We ran PBE+D3(BJ) on the Bi_Mo defect in trigonal WMoS4 (P-3m1, trigonal) (1 in 8) and found that its maximum spin magnetic moment on a single atom is 0.147 μB.

When rhombohedral ScBi2FeO6 (R3, rhombohedral) is calculated with DFT (r2SCAN), the maximum spin magnetic moment on a single atom is 4.091 μB.

We ran rev-vdW-DF2 on a two-dimensional (2D) nanosheet of monoclinic CdNi2Br6 (C2/m, monoclinic) (1 layer) and found that its maximum spin magnetic moment on a single atom is 1.353 μB.

When orthorhombic Na2MnCl4(0 1 0) (Pbam, orthorhombic) (18.1 Å film) is calculated with PBE+U, the maximum spin magnetic moment on a single atom is 4.636 μB.

When the N_C defect in a sheet of C (1 in 32) is calculated with hybrid DFT (HSE06) (remark: doubtful: the result may have an error that comes from the set-up or the analysis), the maximum spin magnetic moment on a single atom is 0.169 μB.

We ran DFT-PBE on the neutral V_C defect (site 3 of 3) in monoclinic NaLiC2 (C2, monoclinic) (24-atom cell) (remark: doubtful) and found that its maximum spin magnetic moment on a single atom is 0.470 μB.

We ran DFT-PBEsol on rhombohedral Li2MnV3O8 (R3, rhombohedral) and found that its maximum spin magnetic moment on a single atom is 4.028 μB.

We ran DFT-PBEsol on rutile-type VF2 (under +0.5% of biaxial strain in the (001) plane) and found that its maximum spin magnetic moment on a single atom is 2.587 μB.

When rhombohedral CrF3 (R-3c, rhombohedral) is calculated with mBJ, the maximum spin magnetic moment on a single atom is 2.766 μB. Measurements on it find an ordered moment of 3 μB (for Cr, 4.2 K).

When rhombohedral Sr3VMnO8 (R3m, rhombohedral) is calculated with DFT-PBE, the maximum spin magnetic moment on a single atom is 1.377 μB.

We ran DFT-PBE on a thin film exposing the (001) face of GdN (about 12 Å thick, with Y for the outermost Gd) and found that its maximum spin magnetic moment on a single atom is 6.936 μB.

We ran DFT-PBE on tetragonal CrAu4(1 1 0) (I4/m, tetragonal) (9.2 Å film) (remark: doubtful: differences from other cells or methods may come from unequal k-meshes, smearings or other settings) and found that its maximum spin magnetic moment on a single atom is 3.580 μB.

When orthorhombic HfV3O8 (Pmmm, orthorhombic) is calculated with PBE+U, the maximum spin magnetic moment on a single atom is 1.064 μB.

We ran DFT (r2SCAN) on hexagonal MgGdGa(10-10) (P-62m, hexagonal) (18.8 Å film) and found that its maximum spin magnetic moment on a single atom is 7.286 μB.

When monoclinic CoIr2 (C2/c, monoclinic) is calculated with DFT (r2SCAN) (remark: doubtful), the maximum spin magnetic moment on a single atom is 1.730 μB.

When K2NiF4-type Sr2MnO4(0 0 1) (12.5 Å film) is calculated with AM05 (remark: not the ground state), the maximum spin magnetic moment on a single atom is 2.644 μB.

When trigonal TaMo3S5Se3 (P3m1, trigonal) is calculated with rev-vdW-DF2 (remark: doubtful), the maximum spin magnetic moment on a single atom is 0.088 μB.

When a two-dimensional (2D) nanosheet of brucite-type H2FeO2 (3 layers) is calculated with vdW-DF, the maximum spin magnetic moment on a single atom is 3.657 μB.

When cubic MoCoSi(1 1 0) (F-43m, cubic) (7.8 Å film) is calculated with RPBE, the maximum spin magnetic moment on a single atom is 0.002 μB.

We ran DFT-PBEsol on rhombohedral LaSc2RuO6 (R3, rhombohedral) and found that its maximum spin magnetic moment on a single atom is 0.592 μB.

We ran DFT-PBE on tetragonal KMn2As2 (I4/mmm, tetragonal) and found that its maximum spin magnetic moment on a single atom is 2.939 μB.

When rhombohedral Cr2O3 (R-3c, rhombohedral) is calculated with vdW-DF2, the maximum spin magnetic moment on a single atom is 2.445 μB. When Cr2O3 (R-3c) is measured, the ordered moment is 2.8 μB (for Cr, 4.2 K).

We ran DFT (LDA) on triclinic CaFeP2O7 (P-1, triclinic) and found that its maximum spin magnetic moment on a single atom is 3.706 μB.

When the neutral V_Hg defect in rhombohedral K4HgP2 (R-3m, rhombohedral) (28-atom cell) is calculated with DFT-PBE (remark: doubtful), the maximum spin magnetic moment on a single atom is 0.590 μB.